Computed values

| Crystal | Space group | Case | Method | Remark | Result |
|---|---|---|---|---|---|
| originally adsorbate-free β-Si3N4(10-10) following uptake of 6.0 Cl atoms nm⁻² | - | reaction 1/2 Cl2(g) → Cl(surface), 1.32 nm² slab cell | r2SCAN+rVV10 | not checked against measurements; a rebuilt layer, which a real surface needn't reach | mean reaction energy (from 4.5 per nm² up to this coverage) -1.05 eV |
| c-boron nitride | - | chromium on the boron site, charge +1, spin 1, about Td symmetry, nucleus: N with 3 B at 1.56 Å and 1 Cr at 1.77 Å, 1.77 Å from the atom with the most spin, mean of 4 alike | hybrid DFT (HSE06) | - | isotropic ¹⁴N hyperfine coupling a -4.36 MHz; axial ¹⁴N hyperfine coupling b (A∥ = a + 2b) -1.14 MHz; quadrupole coupling eQVzz/h of ¹⁴N -0.53 MHz; field-gradient asymmetry η 0.00; net spin on the atom (in its Voronoi cell) -0.019 electrons; net s spin on the atom (in its PAW sphere) -0.004 electrons |
| a parallel bilayer of GaSe-type AlSe on GaSe midway between AbbA BccB and AbbA CaaC stacking | - | sites lettered from the bottom, anions in capitals, strained to a common lattice | HSE06-D3(BJ) on r2SCAN+rVV10 geometries | not checked against measurements; sensitive to the layer spacing, which this method didn't relax | energy relative to AbbA BccB stacking 19.58 meV per unit cell |
| amorphous In-Zn oxide (In:Zn = 2:1) | - | O atom (bonded to 3 In; 3.17 Å from the defect) at two interstitial H from a split H2 (charge 0; as one H on metal and a hydroxyl; the metals nearest to either H are Zn at 1.6 Å, Zn at 1.7 Å, In at 2.6 Å, Zn at 2.6 Å and In at 2.6 Å) | DFT (r2SCAN) | not checked against measurements; a learned potential made the glass; with the core hole its sign may differ | initial-state O 1s binding-energy shift (relative to its element's mean in the defect-free film) -0.23 eV; initial-state O 1s binding-energy shift (relative to the same atom without the defect) -0.05 eV |
| wurtzite gallium(III) nitride | P63mc | vacancy–phosphorus complex (V_Ga–P_N), net charge -3 e | DFT (r2SCAN) | - | Bader charge of Ga (one atom 3.6 Å from the defect's centre) 1.62 e; Bader charge of Ga (mean over 2 atoms 3.7 Å from the defect's centre) 1.61 e |
| amorphous Ga-Zn oxide (Ga:Zn = 1:1) | - | O atom (bonded to 2 Ga and 1 Zn; 3.26 Å from the defect) at an O vacancy holding two H (charge +2; as one H on metal and a hydroxyl; the missing O was bonded to 2 Ga and 1 Zn; nearest metals Ga at 1.8 Å, Zn at 2.2 Å, Ga at 2.9 Å, Zn at 3.1 Å and Ga at 3.2 Å) | DFT (r2SCAN) | not checked against measurements; a learned potential made the glass; without the cell's charged background, about 0.2 eV higher per unit of positive charge; with the core hole its sign may differ | initial-state O 1s binding-energy shift (relative to its element's mean in the defect-free film) 0.32 eV; initial-state O 1s binding-energy shift (relative to the same atom without the defect) 0.12 eV |
| rutile titania | - | osmium on the titanium site, charge -1, spin 1/2, about C2h symmetry, nucleus: O with 3 Ti at 1.92 to 2.03 Å, 4.09 Å from the atom with the most spin, mean of 4 alike | PBEsol on HSE06 geometries | the sign means little, as η is near 1 | quadrupole coupling eQVzz/h of ¹⁷O 1.02 MHz |
| (110)-oriented silicon with hydrogen surface termination outside the reaction site | - | gain peak (mostly the Si-H stretch of SiH bonded to three Si; the higher in wavenumber of 2 such) in the infrared difference spectrum (after less before, reacting groups only, field normal to the surface, 20 cm-1 line width) of the step Ga(CH3)3(g) → Ga(CH3)2* + CH3* (at two bonded surface atoms (bare Si and bare Si)), 1.3 nm² per periodic cell | r2SCAN+rVV10 | the product may have lower forms | harmonic wavenumber 2137 cm-1 |
| a-Si:H with C_H = 10 at.% (simulation cell: H12Si108) | - | reaction Si-H + HBr → Si-Br + H2 of one molecule with one Si-H bond, at a 1.5 Å bond chosen as representative, where the Si under attack has one H neighbor at 1.50 Å and three Si at 2.33, 2.35 and 2.48 Å, and the leaving H is bound to 1 Si | transition-state theory on r2SCAN+rVV10 | not checked against measurements; a learned potential made the glass; some cells of the glass have a lower form; may be several orders of magnitude too high; no tunnelling or back reaction | log10 of the rate per bond in s⁻¹ (in equilibrium with the gas at 1 bar, 25 °C) -15.4 |
| α-quartz silicon dioxide | - | zirconium–arsenic complex (Zr_Si–As_Si), total magnetic moment 1 μB for q = 0 and 0 μB for q = -1 | HISS | one charge is never the lowest (negative U); from an extrapolated curve; such barriers missed their lab check, and real ones can be far lower | classical capture barrier from the configuration-coordinate curves (hole capture at charge -1) 1.54 eV |
| [Pb(C2H4NO2)(OH)(H2O)] species in an aqueous medium | - | distorted seesaw, singlet, ligand bound by 1 amine N and 1 carboxyl O; ligand, in any protonation state: glycinate | ωB97M-V/SMD//B3LYP-D4 with no outer waters | - | Wiberg bond order from Pb to the ligand's carboxyl O 0.29; Wiberg bond order from Pb to the ligand's amine N 0.35; Wiberg bond order from Pb to hydroxide 0.57; Wiberg bond order from Pb to water 0.15 |
| CH3 adsorbed on Si-terminated CoSi2(111) precovered with 2.7 Me-amd per nm² | - | 1.49 nm² cell, Me-amd: N,N'-dimethylacetamidinate | RPBE//rev-vdW-DF2 | the same calculation in rev-vdW-DF2 missed its lab check on clean surfaces; the layer has a lower arrangement that the search missed | adsorption energy (negative if bound) -1.88 eV |
| C-type dysprosium(III) oxide | - | rhenium on the dysprosium site, 8a site, CN = 6 (O), d_avg = 2.28 Å | DD-RSH-CAM | - | highest stable charge 4 e; lowest stable charge -1 e |
| clean m-ZrO2(-111) | - | surface O atom (bonded to 3 Zr, and to Ti of the adsorbate; 0.4 Å below the adsorbate-free surface's top heavy atom) beside intact adsorbed Ti(NMe2)4, coverage = 0.75/nm2 | r2SCAN+rVV10 | - | shortest bond length O-Zr 2.17 Å; longest bond length O-Zr 2.33 Å; bond length O-Ti (to the adsorbate) 2.30 Å |
| elemental silver | Fm-3m | Cu on Ag's site at the 1/2⟨110⟩ edge dislocation, slip vector 1/2⟨110⟩ on (111), line sense along ⟨112⟩, one defect per 9.9 Å of dislocation length | DFT-PBEsol | - | distance from Cu to its nearest atom (at the core) 2.65 Å; Löwdin charge of Cu (at the core) 0.24 e; distance of its best site from the core's centre 5.5 Å; excess Voronoi volume of its best site in the clean core -2.0 % |
| near-interface hydrogen interstitial in a-SiO2/ML-MoS2 | - | at a depth of 0.4 Å inside the single-layer MoS2 measured from interface 2, with 1 O bond(s) in the +1 charge state and 1 S bond(s) in the -1 charge state | r2SCAN+rVV10 | one site in one model; not converged with the cell's size; the same calculation in HSE06 missed its lab check | transition level above valence band of monolayer MoS2 (0/-1) 1.57 eV |
| amorphous InGaZnO4 cooled from the melt at 3 K/ps | - | O atom (neighbours Zn at 2.13 Å (which has 4 O), In at 2.16 Å (5 O), In at 2.16 Å (4 O), In at 2.28 Å (5 O); 2.83 Å from the defect) at an O vacancy (charge +2; the missing O was bonded to 3 In; nearest metals In at 2.2 Å, In at 2.3 Å, In at 2.4 Å, Zn at 2.8 Å and Ga at 3.4 Å) | r2SCAN with half a core hole | such values missed their lab check; a learned potential made the glass; includes a lasting rearrangement of the glass | shift of the onset of the O K-edge absorption (relative to the same atom without the defect) -0.33 eV; shift of the centroid of the O K-edge absorption (relative to the same atom without the defect) -0.26 eV |
| 2H-MoSe2 (P63/mmc) with Cl on 1% of the Se sites (3.2×10²⁰ cm⁻³) | - | bulk layered crystal, periodic array of neutral dopants, at the undoped r2SCAN+rVV10 lattice, site symmetry 3m, no spin-orbit coupling | r2SCAN on r2SCAN+rVV10 geometries | the same calculation in HSE06 missed its lab check; another form is close in energy, and other methods may prefer it | optical effective mass (undoped host with as many electrons in rigid bands) 0.638 m_e; unscreened plasma energy (undoped host with as many electrons in rigid bands) 0.835 eV |
| gaseous MnCp(CO)(OH2) | - | name: aqua(carbonyl)(cyclopentadienyl)manganese | r2SCAN-D4//ωB97X-D3(BJ) | not checked against measurements; a ground state's spin is unsure | vertical ionization energy 6.13 eV; adiabatic ionization energy 5.88 eV; vertical electron affinity 0.44 eV; adiabatic electron affinity (the anion is in loosely held pieces) 1.17 eV |
| Mg3CdTe4 | P-43m | Ti on Mg's site, an ordered alloy | DD-RSH-CAM | spin-orbit coupling matters here, and is left out; less sure for a partly filled d or f shell; this method missed its lab check | transition level above valence band (+1/0) 1.10 eV; transition level below conduction band (+1/0) 2.25 eV |
| the reaction Rh(acac)(cod)* → Rh(CH3C(O)CHC(CH2)O)(cod)* + H* on Rh(111) precovered with 15.9 Zn per nm² | - | 1.57 nm² cell, acac: acetylacetonate, cod: 1,5-cyclooctadiene | harmonic transition-state theory on RPBE//rev-vdW-DF2 | may be too fast, as any rise to the separated fragments isn't counted | log10 of the reaction probability per collision from the gas (300 °C) -30.8 |
| MgSiO3 with an amorphous structure | - | one He atom, lowest-energy site in one cell, centered 2.76 Å from the nearest atom of the pristine glass, shortest contact He–O 2.77 Å | r2SCAN on r2SCAN+rVV10 geometries | not checked against measurements; a learned potential made the glass | solution energy (from the free gas, negative if bound) 0.02 eV |
| fluorinated monoclinic HfO2(001) (7.6 bridging fluorine atoms per square nanometre), modified by replacement of O with 2 fluorine atoms, 5.7 per square nanometre | - | recoil ejection of HfF from the surface, HfF given 7.658 eV along the outward surface normal as one unit, bound by 2 Hf-O and 5 Hf-F bonds, Hf 1.61 Å beneath the top atom, 1.06 nm² cell, T = 0 K, one MD run, leaving fragment counted as the kicked atoms and any ligands that stayed on them, without those that detached | r2SCAN molecular dynamics | may be off, as the trajectory didn't conserve energy well | rise of the departing fragment (at 20.04 fs) 0.53 Å; rise of the departing fragment (at 41.04 fs) 1.02 Å; rise of the departing fragment (at 65.04 fs) 1.50 Å; rise of the departing fragment (at 98.04 fs) 2.04 Å; rise of the departing fragment (at 137.04 fs) 2.51 Å; rise of the departing fragment (at 188.04 fs) 3.02 Å |
| NH3(a) + Cl(a) → NH2(a) + HCl(a) on Mo5Si3(110) (Si-terminated) | - | - | RPBE//rev-vdW-DF2 | - | activation barrier from the separately adsorbed reactants 1.48 eV |
| amorphous In-Ga-Zn-O (In:Ga:Zn = 3:1:2) | - | In atom (bonded to 6 O; 2.81 Å from the defect) at interstitial H (charge -1; as H on metal; nearest metals Zn at 1.7 Å, In at 1.9 Å, In at 2.2 Å, In at 2.8 Å and In at 3.2 Å) | HSE06 on r2SCAN geometries | such values missed their lab check, which had only other elements; a learned potential made the glass; usually not the lowest form at this charge | quadrupole coupling C_Q of ¹¹⁵In -150 MHz |
| P migration (inward) at PtSi(011) (Si termination) | - | axes b < a < c, 1.3 P atoms/nm², from its most stable site on the surface to that up to 2.37 Å deep | r2SCAN+rVV10 on rescaled rev-vdW-DF2 geometries | not checked against measurements; the saddle leads to a state with a displaced host atom | overall barrier (without zero-point energy) 3.13 eV |
| PtAl2 | Fm-3m | dissolved Hf, rich limits set by the pure elements or spontaneous vacancies, ignoring other compounds | PBEsol on r2SCAN geometries | the same calculation in r2SCAN missed its lab check | equilibrium activation energy of diffusion by Al vacancies, from its most stable site (Pt-rich) 2.01 eV; equilibrium activation energy of diffusion by Al vacancies, from its most stable site (Al-rich) 3.31 eV |
| a-InGaO (In:Ga = 1:5) | - | O atom (neighbours Ga at 1.86 Å (which has 4 O), Ga at 1.90 Å (4 O), Ga at 1.92 Å (4 O); 3.82 Å from the defect) at an O vacancy (charge +2; the missing O was bonded to 1 In and 2 Ga; nearest metals In at 1.9 Å, Ga at 2.0 Å, Ga at 2.6 Å, Ga at 2.7 Å and In at 3.3 Å), convolved with a 1 eV broadening function, energies calibrated on the observed peak of ZnO | r2SCAN with half a core hole | such values missed their lab check; a learned potential made the glass; includes a lasting rearrangement of the glass | onset of the O K-edge absorption (where the cross-section reaches 0.25 Mb) 533.64 eV; centroid of the O K-edge absorption (over 528 to 548 eV) 539.19 eV; peak energy of the O K-edge absorption (1st of 3 peaks) 536.7 eV; peak energy of the O K-edge absorption (2nd of 3 peaks) 539.0 eV; peak energy of the O K-edge absorption (3rd of 3 peaks) 546.6 eV |
| H adatom on Cp-covered Ir(211) (1.6 Cp nm⁻²) | - | slab cell with a surface area of 1.82 nm² | rev-vdW-DF2 | this method missed its lab check on clean surfaces | formation energy (against H2(g)) -0.76 eV |
| amorphous In-Ga-Zn oxide (In:Ga:Zn = 1:1:4) | - | Zn atom (neighbours O at 1.92, 2.00 and 2.02 Å; H at 1.67 Å; nearest metal Zn at 2.86 Å; 1.67 Å from the defect) at interstitial H (charge -1; as H on metal; nearest metals Zn at 1.7 Å, In at 2.0 Å, Zn at 2.8 Å, In at 3.3 Å and Zn at 3.4 Å) | DFT (r2SCAN) | not checked against measurements; a learned potential made the glass; usually not the lowest form at this charge; without the cell's charged background, about 0.2 eV higher per unit of positive charge; with the core hole its sign may differ | initial-state Zn 1s binding-energy shift (relative to its element's mean in the defect-free film) 0.53 eV; initial-state Zn 1s binding-energy shift (relative to the same atom without the defect) -0.02 eV |
| a shorted capacitor of wurtzite AlN (0001) between Pt(111) electrodes | - | 8 cation planes thick, fcc Pt strained to fit the film, abrupt single-domain model, with 1/3 N removed for each outermost cation at its top interface | LDA on r2SCAN+rVV10 geometries | not checked against measurements; an electrode reconstructed | difference between the polarities in the two interfaces' mean electron barrier (polarized up minus down) -0.67 eV; energy difference between the polarities (polarized up minus down) 0.67 J/m² |
| tantalum hemicarbide | P-3m1 | rhodium diffusing by the vacancy mechanism, substitutional on the Ta site, paired with V_Ta | PBEsol on r2SCAN geometries | not checked against measurements | solute-vacancy binding energy (positive if they attract) 0.56 eV |